crystal & space group & method & isochoric specific heat at 298 K [J/(g K)] \\
\hline
Ti$_2$Zn$_2$SrO$_7$ & Imm2 & r²SCAN & 0.545 \\
MgCa$_2$Se$_3$ & Immm & r²SCAN & 0.417 \\
B2 AuCs & - & r²SCAN & 0.151 \\
Sr2Si5N8 & Pmn21 & r²SCAN & 0.533 \\